DFT results

* trimethylsilylated α-cristobalite SiO2(101) (2.4 OSiMe3/nm², 2.4 OH/nm²), C atom (in a molecule with no bond to the surface; bonded to 2 C; one of 2 alike) of intact adsorbed 3-hexyne, at a coverage of 0.61/nm²: r2SCAN ΔSCF on r2SCAN+rVV10 geometries (remark: its lab check passed, but had no case like this; one of several forms of this termination; at best metastable, as a reacted form is lower) C 1s core-level binding energy (CLBE, from the surface's pre-adsorption vacuum level, aligned to one measured peak) 289.44 eV
* monoclinic HfO2(-111) hydroxylated to 2.3 bridged and 2.3 terminal OH groups/nm², C atom (bonded to 3 H and C; one of 3 alike) of intact adsorbed tBuNH2, at a coverage of 0.76/nm²: PBEsol ΔSCF on r2SCAN+rVV10 geometries (remark: its lab check passed, but had no case like this) C 1s core-level binding energy (CLBE, from the surface's pre-adsorption vacuum level, aligned to one measured peak) 290.15 eV